When the reaction MoOF3* + H2 → MoHOF2* + HF on amorphous HfO$_{2}$ with 6.7 OH/nm², functionalized by O-H* + MoOF$_{4}$ → O-MoOF$_{3}$* + HF (in-plane cell area 1.19 nm²) is calculated with r²SCAN+rVV10 (remark: not checked against measurements; one patch of a glass that a learned potential made; the precursor's own reaction is doubtful), the energy of the adsorbed products relative to the separated reactants is 0.89 eV, the reaction energy from the separated reactants to the separated products is 1.49 eV and the desorption energy of the gaseous by-product is 0.60 eV.
We ran r²SCAN+rVV10 on the reaction C3H7O* + H2O → iPrOH + OH* at a full inhibitor layer of isopropanol (bound by iPrOH → C3H7O* + ½ H2; 3.8 per nm²) on clean (0001) facet of Ru (in-plane cell area 1.57 nm²) (remark: this method missed its lab check on layers' densities and losses; a structure isn't fully relaxed) and found that its energy of the adsorbed products relative to the separated reactants is -0.31 eV, its reaction energy from the separated reactants to the separated products is 0.59 eV and its desorption energy of the gaseous by-product is 0.89 eV.
When the reaction [C3H4F3S]* + MoO2Cl2 → Cl* + [C3H4F3S]MoO2Cl at a full inhibitor layer of CF3C2H4SH (bound by CF3C2H4SH → C3H4SF3* + ½ H2; 5.6 per nm²) on TiN (100), bare (in-plane cell area 1.78 nm²) is calculated with r²SCAN+rVV10 (remark: not checked against measurements; other bonds change too), the reaction energy from the separated reactants to the separated products is 0.52 eV.
We ran optB88-vdW//r²SCAN+rVV10 on the reaction Mo(PhEt)2 → Mo(PhEt)* + PhEt (Mo(PhEt)2 = bis(ethylbenzene)molybdenum) on alpha-cristobalite SiO$_{2}$(101) with 4.9 surface hydroxyls per nm² present as single silanols (in-plane cell area 1.63 nm²) (remark: not checked against measurements) and found that its reaction energy from the separated reactants to the separated products is 2.12 eV.